Calculated properties

Q: What does rev-vdW-DF2 give for an ordered monolayer of the thiol C12H26S (R-SH → RS* + ½ H2, R = dodecyl) on clean Cu(111) (coverage 4.55 molecules nm⁻², 1 per surface cell) (remark: without the metal adatoms that real thiolates bind)?
A: The number of gauche bonds in the tails is 0 per cell, the mean number of bonds to the surface is 2 per molecule and the mean bond length from the molecule's S to the surface's Cu is 2.29 Å.

Task: estimate the rev-vdW-DF2 result for an ordered monolayer of the thiol C10H5F17S (R-SH → RS* + H*, R = 1H,1H,2H,2H-perfluorodecyl, H* on a surface anion) on pristine (-111) facet of monoclinic-phase ZrO$_{2}$ (coverage 3.38 molecules nm⁻², 3 per surface cell) (remark: protons moved, so the layer isn't quite the equation's product).
Answer: number of gauche bonds in the tails 0 per cell, mean number of bonds to the surface 1.67 per molecule and mean bond length from the molecule's S to the surface's Zr 2.83 Å

Q: What does rev-vdW-DF2 give for an ordered monolayer of the thiol C10H5F17S (R-SH → RS* + H*, R = 1H,1H,2H,2H-perfluorodecyl, H* on a surface anion) on clean alpha-Al$_{2}$O$_{3}$ (0001) (coverage 2.04 molecules nm⁻², 2 per surface cell) (remark: a surface atom has sunk, which raises the work function, and another form may be as low)?
A: The number of gauche bonds in the tails is 2 per cell, the mean number of bonds to the surface is 2 per molecule, the mean bond length from the molecule's F to the surface's Al is 1.95 Å and the mean bond length from the molecule's S to the surface's Al is 2.25 Å.

Task: estimate the rev-vdW-DF2 result for an ordered monolayer of the thiol C18H38S (R-SH → RS* + H*, R = octadecyl, H* on a surface anion) on pristine AlN(10-10) (coverage 3.24 molecules nm⁻², 1 per surface cell).
Answer: number of gauche bonds in the tails 0 per cell, mean number of bonds to the surface 2 per molecule and mean bond length from the molecule's S to the surface's Al 2.46 Å

Task: estimate the rev-vdW-DF2 result for an ordered monolayer of the carboxylic acid C13H26O2 (R-COOH → RCOO* + ½ H2, R = dodecyl) on clean W(110) (coverage 4.72 molecules nm⁻², 1 per surface cell).
Answer: number of gauche bonds in the tails 0 per cell, mean number of bonds to the surface 2 per molecule and mean bond length from the molecule's O to the surface's W 2.10 Å

Task: estimate the rev-vdW-DF2 result for an ordered monolayer of the alkyne C14H26 (Si-H* + R-C≡CH → Si-CH=CHR*, R = dodecyl) on H-terminated Si(100)-(2×1) (one H per dimer atom) (coverage 3.38 molecules nm⁻², 2 per surface cell).
Answer: number of gauche bonds in the tails 0 per cell, mean number of bonds to the surface 1 per molecule and mean bond length from the molecule's C to the surface's Si 1.88 Å

Q: What does rev-vdW-DF2 give for an ordered monolayer of the thiol C11H24OS (R-SH → RS* + ½ H2, R = 11-hydroxyundecyl) on clean Mo(110) (coverage 4.77 molecules nm⁻², 1 per surface cell)?
A: The number of gauche bonds in the tails is 0 per cell, the mean number of bonds to the surface is 3 per molecule and the mean bond length from the molecule's S to the surface's Mo is 2.47 Å.

Q: What does rev-vdW-DF2 give for an ordered monolayer of the phosphonic acid C12H27O3P (R-PO(OH)2 → RPO3* + H2, R = dodecyl) on clean Co(0001) (coverage 3.81 molecules nm⁻², 1 per surface cell)?
A: The number of gauche bonds in the tails is 0 per cell, the mean number of bonds to the surface is 3 per molecule and the mean bond length from the molecule's O to the surface's Co is 1.91 Å.